Computed values

Crystal  Functional  Remark  Reaction energy relative to isolated adsorbed species, without coadsorbate interactions [eV]
decomposition step of surface-bound cyclic C(O)CHCH2CHCHCHCHCH to cyclic CCHCH2CHCHCHCHCH plus adsorbed O on Rh(100)  optB88-vdW//rev-vdW-DF2  not checked against measurements  0.50